DFT results

B2 CoAl [Pm-3m], Ge substituting for Al, 1 in 16 / r2SCAN+SOC / substitution energy: 1.24 eV
Sc2S3 [Fddd] / r2SCAN meta-GGA / volume: 21.4 Å³ per atom
AgIr2Mg3(110) [P4/mmm], d_slab = 9.0 Å / DFT (PBEsol) / work function: 4.10 eV
Ba2SeH2(10-11) [P-3m1], d_slab = 13.9 Å / HISS / electron affinity: 0.67 eV
GaIn4As5 [I-4m2] / MACE-MPA-0 (machine-learned potential) / bulk modulus: 54 GPa
CuLaCaTe3(001) [P2_1/m], d_slab = 9.6 Å / r2SCAN meta-GGA / electron affinity: 3.63 eV
Pt5Fe3 [C2/c], Co-on-Fe substitution (next to 4 Fe and 8 Pt), on 1 of 12 sublattice sites / r2SCAN meta-GGA / lattice constant a: 10.45 Å / lattice constant b: 9.493 Å / lattice constant c: 5.198 Å / mean distance from the doped site to its 12 nearest neighbours: 2.682 Å / change in volume per atom: -0.257 %
LaCoO3 [Pnma], (001) surface, 10.8 Å film / HSE06 hybrid DFT / largest spin moment on one atom: 1.879 μB
GaY3Se2(010) [Immm], d_slab = 14.4 Å / r2SCAN meta-GGA / density of states within about 0.2 eV of the Fermi level: 0.246 states/eV per atom
MnCd4Se4Te [I-4] / r2SCAN meta-GGA / lattice constant a: 9.743 Å / lattice constant c: 6.156 Å
Al4Cu3Mn [P4/mmm] / DFT (PBEsol) / transverse speed of sound in a polycrystal: 3.318 km/s / elastic Debye temperature: 473.2 K
Cr3Nb3Ta [P6mm] / HISS / density of states within about 0.4 eV of the Fermi level: 0.554 states/eV per atom / energy of mixing from Ta4Cr3 and Nb4Cr3 in the P6/mmm structure: -3.386 meV/atom
Hg2K2AsSb [P3m1] / DFT (PBEsol) / volume: 31.6 Å³ per atom
Cu5Sc [F-43m], Ta-on-Sc substitution, on 1 of 4 sublattice sites / HSE12s / density of states within about 0.4 eV of the Fermi level: 0.386 states/eV per atom
GaCoV3Se8 [R3m], As-on-Se substitution (next to 1 Ga and 3 V), on 1 of 16 sublattice sites / HSE06 hybrid DFT / net spin moment of the cell: 7.049 μB / largest spin moment on one atom: 1.520 μB
In9Rh2(001) [P2_1/c], d_slab = 14.5 Å / r2SCAN meta-GGA / mean distance to the nearest neighbour: 2.716 Å / distance between the film's outermost nuclei: 14.68 Å / shortest distance between two atoms: 2.622 Å